Simulation summary

With DFT-PBEsol, we obtain for Rb2HfCl4Br2 in C2/m (on the lattice of Cs2HfCl4Br2) (remark: doubtful) a directional harmonic mean hole mass ⟨1/m<sub>h</sub>*⟩⁻¹ of 2.398 m_0.
Calculations on Al7PBi2Sb4 in R3m with AK13 yield a directional harmonic mean hole mass ⟨1/m<sub>h</sub>*⟩⁻¹ of 0.245 m_0.
Calculations on C<sub>12</sub>H<sub>4</sub>N<sub>2</sub>Se<sub>2</sub> in #2 with r²SCAN+D3(BJ) (remark: doubtful) yield a directional harmonic mean hole mass ⟨1/m<sub>h</sub>*⟩⁻¹ of 2.999 m_0.
Calculations on delafossite CuGaO2 in R-3m with DFT-PBEsol (remark: doubtful: two programs disagree under PBEsol) yield a directional harmonic mean hole mass ⟨1/m<sub>h</sub>*⟩⁻¹ of 1.561 m_0.
With rVV10, we obtain for C<sub>4</sub>H<sub>6</sub>I<sub>2</sub>N<sub>2</sub>Zn in #63 (P = 8 GPa) (remark: doubtful) a directional harmonic mean hole mass ⟨1/m<sub>h</sub>*⟩⁻¹ of 0.598 m_0.
With DFT (LDA), we obtain for silver scandium fluoride (AgScF<sub>4</sub>) in #123 (remark: doubtful) a directional harmonic mean hole mass ⟨1/m<sub>h</sub>*⟩⁻¹ of 4.120 m_0.
With rev-vdW-DF2, we obtain for ZnAl2Se4 in R-3m a directional harmonic mean hole mass ⟨1/m<sub>h</sub>*⟩⁻¹ of 0.668 m_0.
With BEEF-vdW, we obtain for decane (C<sub>10</sub>H<sub>22</sub>) in #2 (P = 2 GPa) (remark: doubtful) a directional harmonic mean hole mass ⟨1/m<sub>h</sub>*⟩⁻¹ of 1.354 m_0.
Calculations on MgCN2 in P63/mmc with LAK yield a directional harmonic mean hole mass ⟨1/m<sub>h</sub>*⟩⁻¹ of 1.282 m_0.
With DFT-PBEsol, we obtain for cadmium tin bromide (CdSnBr<sub>6</sub>) in #143 a directional harmonic mean hole mass ⟨1/m<sub>h</sub>*⟩⁻¹ of 0.887 m_0 and an energy relative to the R-3 ordering of 24.63 meV per atom.
With DFT (LDA), we obtain for Al<sub>2</sub>B<sub>2</sub>P<sub>3</sub>Sb in #160 a directional harmonic mean hole mass ⟨1/m<sub>h</sub>*⟩⁻¹ of 0.302 m_0.
With hybrid DFT (HSE06), we obtain for dicalcium aluminate (Ca<sub>2</sub>Al<sub>2</sub>O<sub>5</sub>) in #46 (remark: doubtful) a directional harmonic mean hole mass ⟨1/m<sub>h</sub>*⟩⁻¹ of 1.231 m_0.
Calculations on chloranil (C<sub>6</sub>Cl<sub>4</sub>O<sub>2</sub>) with DFT (LDA) (remark: doubtful) yield a directional harmonic mean hole mass ⟨1/m<sub>h</sub>*⟩⁻¹ of 2.354 m_0.
Calculations on C<sub>8</sub>H<sub>6</sub>N<sub>2</sub>S<sub>6</sub> in #14 (P = 2 GPa) with r²SCAN+D3(BJ) yield a directional harmonic mean hole mass ⟨1/m<sub>h</sub>*⟩⁻¹ of 0.897 m_0.
Calculations on GaBN2 in P3m1 with DFT-PBEsol yield a directional harmonic mean hole mass ⟨1/m<sub>h</sub>*⟩⁻¹ of 0.710 m_0, a shear modulus (VRH average) of 138.1 GPa, a modulus of elasticity (Hill average) of 349.0 GPa, a C<sub>11</sub> of 399.7 GPa and a C<sub>12</sub> of 163.9 GPa.
With rVV10, we obtain for Bi<sub>2</sub>GeTe<sub>4</sub> in #166 (-1% isotropic strain within the (10-10) plane) a directional harmonic mean hole mass ⟨1/m<sub>h</sub>*⟩⁻¹ of 0.090 m_0, an energy difference ΔE with respect to the unstrained lattice of 1.371 meV per atom and a ⟨σ<sub>∥</sub>⟩ (tension positive) of -0.659 GPa.